compound, space group, system, functional, remark, result
4H-silicon carbide, -, "V_C, at the k site of C, total magnetic moment 0 μ_B for q = +2 and 1 μ_B for q = +1", r2SCAN meta-GGA, such values missed their lab check, photoluminescence linewidth at 0 K for recombination of a conduction-band electron with the defect in charge state +2 0.36 eV; emission FWHM at 0 K for hole capture in charge state +1 0.41 eV
polar orthorhombic Hf0.5Zr0.5O2 (space group 29) with cation-site La at 6.25% and compensating O vacancies on 1.56% of the O sublattice, -, "epitaxially strained to the (111) plane of the polar phase at -1% biaxial strain, in its own lowest-energy orientation, single Hf15Zr15La2O63 SQS", r²SCAN+rVV10, -, effective coordination number of oxygen 3.3; mean bond length around O 2.135 Å
adsorbate-free Rh(111), -, "surface Rh atom (bonded to 9 Rh, and to Cl of the adsorbate; level with the adsorbate-free surface's top heavy atom; one of 3 alike) beside the adsorbed product of the step TiCl4 → TiCl3* + Cl*, adsorption density 1.01 nm⁻²", r²SCAN ΔSCF on r²SCAN+rVV10 geometries, "its lab check passed, but had no case like this; the product may have lower forms", "binding energy of the Rh 3d5/2 photoemission line (zero at the Fermi level, calibrated using one measured line) 306.91 eV; Rh 3d5/2 CLS relative to the substrate component -0.31 eV; initial-state Rh 3d5/2 chemical shift referenced to the substrate signal -0.38 eV; relaxation contribution to the Rh 3d5/2 chemical shift with respect to the substrate peak 0.07 eV"
polar orthorhombic (Pca21) HfO2 with Sc on 6.25% of the cation sites and Ta on 6.25% of the cation sites, -, "stress-free, one quasi-random Hf28Sc2Ta2O64 cell", HSE06 hybrid DFT, not checked against measurements, a-axis length 5.237 Å; lattice constant b 5.021 Å; unit-cell parameter c 5.052 Å
amorphous InGaZnO4, -, "O atom (neighbours Zn at 1.94 Å (which has 4 O), Zn at 1.98 Å (4 O), Zn at 2.02 Å (5 O), Zn at 2.06 Å (4 O); 3.24 Å from the defect) at an O vacancy holding one H (charge -1; as H on metal; the missing O was bonded to 2 Ga and 1 Zn; nearest metals Ga at 1.9 Å, Zn at 2.5 Å, Ga at 2.9 Å, Ga at 3.1 Å and In at 3.6 Å)", LAK ΔSCF on r²SCAN geometries, "not checked against measurements; a learned potential made the glass; metals trap two of the electrons, and in HSE06 such forms are almost never as stable as charge +1; includes a lasting rearrangement of the glass; without the cell's charged background, about 0.2 eV higher per unit of positive charge", "O 1s chemical shift in binding energy, referenced to the average of all O sites in the defect-free film -0.83 eV"
amorphous In-Zn oxide (In:Zn = 1:1), -, "H atom (neighbours In at 1.80 Å (which has 4 O), In at 1.82 Å (5 O); nearest O at 2.53 and 2.58 Å; H at 2.25 Å) at an O vacancy holding two H (charge 0; as two H on metals; the missing O was bonded to 4 In; nearest metals In at 2.1 Å, In at 2.2 Å, In at 2.2 Å, In at 2.3 Å and Zn at 3.5 Å)", HSE06 on r²SCAN geometries, "such values missed their lab check, which had only other elements; a learned potential made the glass", ²H C_Q 0.094 MHz; asymmetry parameter η of the electric field gradient tensor 0.01
gaseous SiH2(OEt), -, name: ethoxodihydridosilicon, ωB97X-D3(BJ), -, maximum Hirshfeld atomic spin population among the single-atom H ligands at the Si centre 0.07; spin population on the ethoxido ligand from Hirshfeld analysis 0.11
the gas-phase ion-pair formation e⁻ + In(C5Me5) → In⁺ + C5Me5⁻ + e⁻, -, -, PBE0-D3(BJ)//ωB97X-D3(BJ), not checked against measurements, thermodynamic threshold (T = 0 K) 7.38 eV
HMe-amd adsorbed on Ni-terminated δ-Ni2Si(100) (axes b < a < c), -, "HMe-amd: N,N'-dimethylacetamidine", rev-vdW-DF2, -, shortest N–Ni bond length between adsorbate and surface 1.97 Å; longest C–N bond in the adsorbed species 1.48 Å; d_C–C of the adsorbed species 1.50 Å
MoO2Cl2* dissociation to MoOCl2* + O* on O/Mo(321) with an initial coverage of 10.8 O atoms/nm², -, slab cell with a surface area of 1.11 nm², rev-vdW-DF2, "this method missed its lab check on clean surfaces' barriers; the layer rearranges into a higher form than its reference, and a lower one may exist; an adsorbed state may be short-lived; the barrier may be far too high, as the path may not begin at the reactant's lowest pose; the saddle has no imaginary mode on a rigid slab; an earlier saddle may be higher", "intrinsic activation energy of the surface step, from the adsorbed reactant 0.76 eV"
SiHF2 adsorbed on Ni/Si-terminated NiSi(111), -, -, rev-vdW-DF2, -, shortest adsorbate-surface Si-Si bond length 2.35 Å; r(F–Si) within the adsorbate 1.61 Å; r(Si–H) within the adsorbate 1.49 Å
non-crystalline Ga-Zn oxide of metal composition Ga:Zn = 1:1, -, "Zn atom (bonded to 4 O; 3.59 Å from the defect) at an O vacancy (charge 0; the missing O was bonded to 2 Ga and 1 Zn; nearest metals Ga at 1.4 Å, Zn at 1.8 Å, Ga at 2.1 Å, Ga at 3.3 Å and Zn at 3.3 Å)", r2SCAN meta-GGA, not checked against measurements; a learned potential made the glass; with the core hole its sign may differ, "initial-state Zn 1s core-level binding energy shift relative to the Zn average in the defect-free film -0.28 eV; initial-state contribution to the Zn 1s binding energy shift, referenced to the same atom with no defect present 0.07 eV"
Al3Nb, I4/mmm, "antisite disorder, D022 structure, long-range order parameter 0.75, where 1 is ordered and 0 random", LDA on PBEsol geometries, -, density of states at the Fermi level 0.38 states/(eV atom); energy per atom relative to the perfect crystal 0.166 eV per atom
amorphous InGaZnO_x (In/Ga/Zn molar ratio 5/1/6), -, "12 O atoms (those within 4 Å of the defect) at an O vacancy holding one H (charge -1; as H on metal; the missing O was bonded to 2 In and 2 Zn; nearest metals Zn at 1.9 Å, In at 2.1 Å, In at 2.1 Å, Zn at 2.5 Å and In at 3.2 Å)", r2SCAN meta-GGA, "not checked against measurements; a learned potential made the glass; it may ionize in a larger cell; metals trap two of the electrons, and in HSE06 such forms are almost never as stable as charge +1; without the cell's charged background, about 0.2 eV higher per unit of positive charge", initial-state contribution to the mean oxygen 1s binding-energy shift from the same atoms in the absence of the defect -0.01 eV
aqueous half-reaction [VO(H2O)5]²⁺ + e⁻ ⇌ [V(OH)2(H2O)4]⁺, -, -, LC-ωPBE-D3(BJ)/SMD//B3LYP-D4 with no outer waters and a literature proton hydration energy, the same calculation in ωB97M-V/SMD missed its lab check; the method's mean absolute error on like measurements is 0.44 V, standard electrode potential vs SHE 0.49 V
gas-phase dissociative electron attachment e⁻ + SiEt2Cl → SiEt2 + Cl⁻, -, -, PBE0-D3(BJ)//ωB97X-D3(BJ), not checked against measurements, thermodynamic threshold (T = 0 K) 0.47 eV